Computed values

Formula & Symmetry & System & Functional & Remark & Result \\
\hline
Ir$_{2}$Ru$_{4}$Zr$_{3}$Hf$_{3}$ & P4/mmm & - & r²SCAN+rVV10 & - & average volume per atom 17.1 A^3/atom \\
H$_{8}$N$_{2}$ClF & F-43m & at 2.5 gigapascals & WC & - & CBM effective mass 0.43 mₑ \\
CdK$_{2}$ & P6/mmm & - & HSE06 & - & Debye temperature (elastic) 71.62 K \\
Cu$_{5}$Ni$_{6}$Ir & Immm & - & r2SCAN & - & net spin moment 0.29 μ_B/atom \\
cubic TaBiBa$_{2}$O$_{6}$ & Fm-3m & - & PBEsol & - & heat of formation -2.63 eV/atom \\
Al$_{3}$GaMn & Imma & nonmagnetic calculation & PBEsol & - & D(E) averaged from about 0.2 eV below to about 0.2 eV above E$_{F}$ 0.549 states/eV per atom; E − E$_{FM}$ (FM-initialized reference) 10.54 meV per Mn atom \\
NO$_{2}$ & P-1 & at 4.5 gigapascals & LDA & - & computed smallest valence-to-conduction band gap at the same k-point 1.968 eV \\
InNi$_{2}$Co & P4/mmm & - & LDA & - & D(E) averaged from about 0.2 eV below to about 0.2 eV above E$_{F}$ 1.251 states/eV per atom; mean Fermi velocity ⟨v$_{F}$⟩ 1.947 10⁵ m/s; near-E$_{F}$ spin polarization -59.06 %; maximum site-projected spin moment 1.557 μ_B \\
Cd$_{4}$Sb$_{2}$Se & I4/mmm & - & r²SCAN+D3(BJ)-ATM+SOC & - & average volume per atom 29.1 A^3/atom \\
CdAg$_{2}$Cl$_{4}$ & C2/m & at the lattice parameters of K$_{2}$CdCl$_{4}$ & HSE06 & - & computed energy gap 3.21 eV \\
C$_{16}$H$_{11}$ClO & P1 & - & HSE06+D3 & doubtful & CBM effective mass 6.79 mₑ \\
Al$_{2}$FeV$_{3}$C$_{2}$ & P3m1 & under biaxial strain of +2% in the (0001) plane, other dimensions fixed & r2SCAN & - & net spin moment 0.23 μ_B/atom \\
LiNbN2 & R-3m & - & HSE06 & - & density 4.320 g/cc; mean distance to the closest neighbouring atom 1.913 angstrom; lattice parameter along the a axis 3.125 angstrom; c-axis lattice parameter 17.44 angstrom; average distance from the Li site to its 2 nearest neighbors 1.855 angstrom \\
Ta$_{5}$Sb & P-62m & - & HISS+SOC & doubtful: it includes the strain energy of another functional's geometry & total energy with respect to the P2/m structure 274.0 meV/atom \\
AlCuSSe & I2$_{1}$2$_{1}$2$_{1}$ & biaxial ε$_{∥}$ = +2%, (010) plane & HSE06 & - & computed smallest valence-to-conduction band gap at the same k-point 2.609 eV \\
NiAg$_{9}$Ta$_{2}$ & I4/mmm & 56% unlike-species pairs, I4/mmm ordering & MACE-MPA-0 (machine-learned potential) & - & average volume per atom 17.5 A^3/atom \\